Simulation summary

O-site Cl dopant in low-density a-InGaZnO4 (5.53 g/cc), at an O site originally bonded to Ga at 1.81 Å, Ga at 1.90 Å, In at 2.14 Å by HISS (remark: a learned potential made the glass; not checked against measurements; one site in one model) -> ΔE for filling V_O with ½Cl2 (q = 0 → +1, EF = E_CBM, negative if favorable) -1.76 eV, ΔE for filling V_O with ½Cl2 (q = +2 → +1, EF = E_CBM, negative if favorable) -1.97 eV